Computed values

Bi3HfNbO9 (P21) / r²SCAN / effective hole mass parallel to a: 1.7 m_0 / effective hole mass parallel to b: 4.2 m_0
Ba2MgPuS5 (Cmc21, No. 36) / r²SCAN+rVV10 / effective hole mass parallel to b: 1.1 m_0 / effective hole mass parallel to a: 5.7 m_0 / m*h,∥c: 5.8 m_0
C9H13Cl2CoNS2 (P-1, No. 2) / r²SCAN+rVV10 / hole effective mass at 11° from the normal to the ab plane: 17 m_0
K2CuNbS4 (Fddd, No. 70) / r²SCAN+rVV10 / m*h,∥c: 0.85 m_0 / effective hole mass parallel to a: 1.1 m_0 / effective hole mass parallel to b: 2.8 m_0
Sr3Cr2HfO9 (C2) / r²SCAN+U / effective hole mass parallel to b: 1.8 m_0 / hole mass 14° off [10−1]: 9.7 m_0
KPuO(AsO4) (C2/c, No. 15) / r²SCAN / m*h,∥c: 2.0 m_0
RbTlMgF4 (I4mm) / r²SCAN / hole eff. mass (ab plane): 0.84 m_0
C14H15NO2S (P-1, No. 2) / r²SCAN+rVV10 / hole effective mass at 19° from the normal to the bc plane: 4.1 m_0 / hole mass 15° off [1−11]: 25 m_0 / mh* (11° from c): 37 m_0
Cs2TiSnO4 (Pmmn, No. 59) / r²SCAN / effective hole mass parallel to b: 1.8 m_0 / effective hole mass parallel to a: 3.0 m_0 / m*h,∥c: 14 m_0
CaGdAl3O7 (P21) / r²SCAN / effective hole mass parallel to a: 3.9 m_0 / effective hole mass parallel to b: 20 m_0 / mh* (⊥ ab plane): 22 m_0
Ba2MgF6 (P-3m1, No. 164) / r²SCAN / hole eff. mass (ab plane): 6.3 m_0 / m*h,∥c: 1.1 m_0
CaReBr6 (R-3, No. 148) / r²SCAN+rVV10 / hole eff. mass (ab plane): 3.8 m_0 / m*h,∥c: 2.9 m_0
Ba2Ir3O8 (C2/m, No. 12) / r²SCAN / effective hole mass parallel to b: 1.4 m_0 / mh* (2° from c): 5.4 m_0 / hole effective mass at 2° from the normal to the bc plane: 17 m_0
C14H6Br2O2 (P-1) / r²SCAN+rVV10 / hole mass 3° off [10−1]: 2.9 m_0 / hole mass 23° off [101]: 6.4 m_0
Cs3NaGe4 (Cmcm, No. 63) / r²SCAN / effective hole mass parallel to a: 0.99 m_0 / effective hole mass parallel to b: 5.0 m_0 / m*h,∥c: 6.6 m_0
KAs4O6I (P6/mmm, No. 191) / r²SCAN+rVV10 / hole eff. mass (ab plane): 0.67 m_0 / m*h,∥c: 3.3 m_0